amorphous InGaZnO₄, O atom (bonded to 3 In and 1 Zn; to 2 In and 1 Zn without the defect; 2.65 Å from the defect) at an O vacancy holding two H (charge 0; as two H on metals; the missing O was bonded to 2 In and 1 Zn; nearest metals In at 2.0 Å, In at 2.4 Å, Zn at 3.2 Å, Ga at 3.3 Å and Ga at 3.6 Å) | DFT-r2SCAN (remark: such values missed their lab check; a learned potential made the glass) | oxygen-17 quadrupolar coupling C_Q: 2.32 MHz | electric-field-gradient (EFG) asymmetry η: 0.82